Computed values

Compound	Space group	Case	Functional	Remark	Result
[In(H2O)6]³⁺ + C3H3N2⁻ ⇌ [In(C3H4N2)(OH)(H2O)4]²⁺ + H2O in water	-	ligand, in any protonation state: pyrazole	DLPNO-CCSD(T)/CBS//B3LYP-D4 plus ωB97M-V/SMD solvation with no outer waters	the same calculation in ωB97M-V/SMD missed its lab check; the method's mean absolute error on like measurements is 9.5 log units	log10 K_assoc at T = 25 °C 24.1
gas-phase reaction CH2CHCHCCCH2 → CH2CCCHCCH + H2	-	-	optB88-vdW//PBE0-D3(BJ)	not checked against measurements	enthalpy of reaction at 298 K 179.6 kJ/mol
quartz (SiO2)	P3221, No. 154	complex formed by arsenic replacing silicon and fluorine replacing oxygen (AsSi–FO), charge -1, spin 1/2, about C1 symmetry, nucleus: O with 2 Si at 1.61 Å, 3.53 Å from the atom with the most spin	PBEsol on HSE06 geometries	this charge is never the stable one	isotropic ¹⁷O HFCC -6.42 MHz; ¹⁷O axial hyperfine parameter b with A∥ = a + 2b -1.25 MHz; ¹⁷O nuclear quadrupole coupling e²Qq/h -5.30 MHz; ∫(ρ↑ − ρ↓) dV over the atom's Voronoi cell 0.018 electrons
a-InGaZnO4 slab with a surface OH concentration of 6.9 per nm²	-	reaction O-H* + AlMe2(OiPr) → O-AlMe(OiPr)* + CH4 (first ligand exchange), 1.16 nm² cell	HSE06-D3(BJ)//r2SCAN+rVV10	not checked against measurements; includes a rearrangement of the surface; one patch of a glass that a learned potential made	E_ads before reaction (negative = bound) -2.91 eV